We ran LDA on Hf0.5Zr0.5O2 in the polar orthorhombic (Pca2₁) phase with anion-site N (9.38%) and compensating vacancies on 4.69% of the O sites (zero stress, single Hf16Zr16O55N6 SQS, single domain, axis 1 ∥ long axis, axis 3 ∥ P (fluorite reference)) (remark: not checked against measurements; the polar phase is strongly distorted; a more distorted form of the stress-free polar phase is lower) and found that its elastic constant C11 is 373 GPa, its elastic constant C22 is 424 GPa, its elastic constant C33 is 398 GPa, its elastic constant C23 is 150 GPa, its elastic constant C13 is 131 GPa and its elastic constant C12 is 163 GPa. We ran PBEsol on the polar Pca2₁ phase of HfO2 with 3.12 cat.% Lu and 3.12 cat.% Nb (zero stress, single Hf30LuNbO64 SQS, single domain, axis 1 ∥ long axis, axis 3 ∥ P (fluorite reference)) (remark: not checked against measurements) and found that its elastic constant C11 is 384 GPa, its elastic constant C22 is 394 GPa, its elastic constant C33 is 384 GPa, its elastic constant C23 is 130 GPa, its elastic constant C13 is 116 GPa and its elastic constant C12 is 150 GPa. We ran PBEsol on wurtzite Al0.67Sc0.33N alloyed with Ga at 16.7% of the cation sites (single-domain (0001) epitaxial film, 0% biaxial strain, alloy modeled by one Al24Sc16Ga8N48 SQS) (remark: not checked against measurements) and found that its elastic constant C11 is 290 GPa, its elastic constant C12 is 146 GPa, its elastic constant C13 is 129 GPa, its elastic constant C33 is 197 GPa and its elastic constant C44 is 90 GPa. We ran LDA on wurtzite Al0.83Sc0.17N alloyed with Gd at 8.33% of the cation sites (0 GPa, Al36Sc8Gd4N48 quasirandom supercell, single configuration, one polar domain) (remark: not checked against measurements) and found that its elastic constant C11 is 302 GPa, its elastic constant C12 is 153 GPa, its elastic constant C13 is 130 GPa, its elastic constant C33 is 239 GPa and its elastic constant C44 is 93 GPa. When Gd–Ti co-doped polar o-phase Hf0.5Zr0.5O2 (Pca2_1) with Gd on 12.5% and Ti on 6.25% of cation sites, compensated by vacancies on 3.12% of O sites (zero stress, single Hf13Zr13Gd4Ti2O62 SQS, single domain, axis 1 ∥ long axis, axis 3 ∥ P (fluorite reference)) is calculated with PBEsol (remark: not checked against measurements; the polar phase is strongly distorted), the elastic constant C11 is 337 GPa, the elastic constant C22 is 371 GPa, the elastic constant C33 is 368 GPa, the elastic constant C23 is 127 GPa, the elastic constant C13 is 110 GPa and the elastic constant C12 is 139 GPa. We ran PBEsol on wurtzite AlN co-doped with Ca (12.5% of cation sites) and Ti (12.5% of cation sites) (0 GPa, Al36Ca6Ti6N48 quasirandom supercell, single configuration, one polar domain) (remark: not checked against measurements) and found that its elastic constant C11 is 291 GPa, its elastic constant C12 is 137 GPa, its elastic constant C13 is 114 GPa, its elastic constant C33 is 243 GPa and its elastic constant C44 is 87 GPa. When the noncentrosymmetric orthorhombic Pca2₁ polymorph of HfO2 (ε_biax = 0%, (001) film, monodomain, axes: 1 long, 3 along P (P = 0 in fluorite)) is calculated with r2SCAN (remark: not checked against measurements), the elastic constant C11 is 391 GPa, the elastic constant C22 is 419 GPa, the elastic constant C33 is 411 GPa, the elastic constant C23 is 134 GPa, the elastic constant C13 is 112 GPa and the elastic constant C12 is 149 GPa. When polar orthorhombic (Pca21) HfO2 with Fe on 12.5% of the cation sites and compensating vacancies on 3.12% of the O sites (stress-free, one quasi-random Hf28Fe4O62 cell, single domain, axis 1 the long one and 3 along the polarization as counted from fluorite) is calculated with HSE06 (remark: not checked against measurements), the elastic constant C11 is 299 GPa, the elastic constant C22 is 373 GPa, the elastic constant C33 is 371 GPa, the elastic constant C23 is 121 GPa, the elastic constant C13 is 76 GPa and the elastic constant C12 is 113 GPa. We ran PBEsol on wurtzite AlN with Zn on 8.33% of the cation sites and Si on 8.33% of the cation sites ((0001) film at -1% biaxial strain, one quasi-random Al40Zn4Si4N48 cell, single domain) (remark: not checked against measurements) and found that its elastic constant C11 is 385 GPa, its elastic constant C12 is 149 GPa, its elastic constant C13 is 109 GPa, its elastic constant C33 is 379 GPa and its elastic constant C44 is 102 GPa. When wurtzite AlN with C on 2.08% of the anion sites and O on 2.08% of the anion sites (stress-free, Al48CN46O cell, single domain) is calculated with r2SCAN (remark: not checked against measurements), the elastic constant C11 is 404 GPa, the elastic constant C12 is 139 GPa, the elastic constant C13 is 102 GPa, the elastic constant C33 is 361 GPa and the elastic constant C44 is 122 GPa. We ran HSE06 on As-doped wurtzite GaN (8.33% anion substitution) (single-domain configuration, supercell of Ga48N44As4, σ_ij = 0 for all components) (remark: not checked against measurements) and found that its elastic constant C11 is 328 GPa, its elastic constant C12 is 120 GPa, its elastic constant C13 is 87 GPa, its elastic constant C33 is 366 GPa and its elastic constant C44 is 90 GPa. We ran HSE06 on wurtzite ZnO with La on 12.5% of the cation sites and compensating vacancies on 6.25% of the cation sites (stress-free, one quasi-random Zn39La6O48 cell, single domain) (remark: not checked against measurements) and found that its elastic constant C11 is 164 GPa, its elastic constant C12 is 100 GPa, its elastic constant C13 is 85 GPa, its elastic constant C33 is 170 GPa and its elastic constant C44 is 37 GPa.